Computed values

[r²SCAN] CaCu2S2 (#164), electron self-trapping (remark: no self-trapped carrier was found): polaron self-trapping energy = 0.00 eV
[r²SCAN] LaCuTeS (#14), self-trapped hole (STH) (remark: no self-trapped carrier was found): polaron self-trapping energy = 0.00 eV
[r²SCAN] wurtz-stannite Li2CdSiS4, self-trapped hole (STH): polaron self-trapping energy = 0.21 eV, trap level above the valence band edge = 0.82 eV, lattice deformation energy = 0.61 eV, hopping energy barrier E_hop = 0.14 eV
[r²SCAN] CaMg3(CO3)4 (#155), self-trapped hole (STH): polaron self-trapping energy = 1.09 eV, trap level above the valence band edge = 2.35 eV, lattice deformation energy = 1.26 eV, hopping energy barrier E_hop = 0.53 eV
[r²SCAN] Ta9VO25 (#82), electron self-trapping: polaron self-trapping energy = 0.65 eV, depth of the level below the bottom of the conduction band = 1.58 eV, lattice deformation energy = 0.93 eV, hopping energy barrier E_hop = 0.25 eV
[r²SCAN] Y3CuGeSe7 (#173), electron self-trapping (remark: no self-trapped carrier was found): polaron self-trapping energy = 0.00 eV
[r²SCAN] Ba3(VO)2(PO4)4 (#2), electron self-trapping: polaron self-trapping energy = 0.70 eV, depth of the level below the bottom of the conduction band = 1.49 eV, lattice deformation energy = 0.79 eV, hopping energy barrier E_hop = 0.20 eV
[r²SCAN] scheelite-type LuVO4 (I41/a), self-trapped hole: polaron self-trapping energy = 0.23 eV, trap level above the valence band edge = 0.92 eV, lattice deformation energy = 0.69 eV, hopping energy barrier E_hop = 0.04 eV
[r²SCAN] Dy2ZnS4 (Pnma), self-trapped electron (remark: no self-trapped carrier was found): polaron self-trapping energy = 0.00 eV
[r²SCAN] Pb2(BO3)Br (#150), electron self-trapping: polaron self-trapping energy = 0.35 eV, depth of the level below the bottom of the conduction band = 1.88 eV, lattice deformation energy = 1.53 eV, hopping energy barrier E_hop = 0.20 eV
[r²SCAN] Na2PdP2O7 (#15), electron self-trapping: polaron self-trapping energy = 1.01 eV, depth of the level below the bottom of the conduction band = 2.08 eV, lattice deformation energy = 1.07 eV, hopping energy barrier E_hop = 0.33 eV
[r2SCAN+rVV10] MgZnTe2 (P-4m2), self-trapped electron (remark: no self-trapped carrier was found): polaron self-trapping energy = 0.00 eV
[r²SCAN] CaWO4 (I41/a), self-trapped electron: polaron self-trapping energy = 0.82 eV, depth of the level below the bottom of the conduction band = 1.87 eV, lattice deformation energy = 1.05 eV, hopping energy barrier E_hop = 0.31 eV
[r2SCAN+rVV10] RuC4O4 (#72), self-trapped hole (STH) (remark: no self-trapped carrier was found): polaron self-trapping energy = 0.00 eV
[r2SCAN+rVV10] Mg3TeSe2 (#9), electron self-trapping (remark: no self-trapped carrier was found): polaron self-trapping energy = 0.00 eV
[r²SCAN] BaSr2O3 (#71), self-trapped hole (STH): polaron self-trapping energy = 0.24 eV, trap level above the valence band edge = 0.99 eV, lattice deformation energy = 0.75 eV, hopping energy barrier E_hop = 0.15 eV